{"formula": "TiSnF6", "sg": "Fm-3m", "xc": "r2SCAN", "formation energy [eV/atom]": -3.16}
{"formula": "Hf3GaN2", "sg": "P-6m2", "xc": "r2SCAN", "formation energy [eV/atom]": -1.39}
{"formula": "InPt2Y2", "sg": "P4/mbm", "xc": "r2SCAN", "formation energy [eV/atom]": -1.19}
{"formula": "Co3Ni", "sg": "Pm-3m", "xc": "r2SCAN+rVV10", "largest atomic moment [μB]": 1.98, "magnetisation [T]": 1.72, "size of the spin polarisation at Fermi level [%]": 67, "lead of parallel spins over the best other order [meV per magnetic atom]": 174}
{"formula": "Cd5TeS4", "sg": "P3m1", "xc": "r2SCAN+rVV10", "density [g/cm³]": 5.07, "energy above competing phases [meV/atom]": 31, "cohesive energy [eV/atom]": 2.85}
{"formula": "beta-KSiH3", "sg": "Pnma", "xc": "r2SCAN+rVV10", "shear modulus [GPa]": 11, "Young's modulus [GPa]": 26}
{"formula": "CoTmBr", "sg": "P-3m1", "xc": "r2SCAN+rVV10", "remark": "4f levels left out", "calculated band gap of a free layer [eV]": 0.00}
{"formula": "V2Mg2CuO8", "sg": "P21/c", "xc": "r2SCAN+U", "density [g/cm³]": 3.95, "energy above competing phases [meV/atom]": 3}
{"formula": "Ir2GaO6", "sg": "P321", "xc": "r2SCAN", "remark": "the magnetic order is undecided", "largest atomic moment [μB]": 0.54, "magnetisation [T]": 0.00, "size of the spin polarisation at Fermi level [%]": 0.00, "lead of parallel spins over the best other order [meV per magnetic atom]": -2}
{"formula": "diamond cubic Si", "sg": "Fd-3m", "case": "(100) surface", "xc": "r2SCAN", "ionization potential [eV]": 5.11, "experiment": "ionisation energy 5.3 eV (diamond, single crystal, (100) face, clean 2x1 reconstructed surface)"}
{"formula": "In2Ti2N", "sg": "P-3m1", "xc": "r2SCAN", "volume [Å³/atom]": 16.4}
{"formula": "Fe5Al3", "sg": "P4/mbm", "xc": "r2SCAN", "formation energy [eV/atom]": -0.08}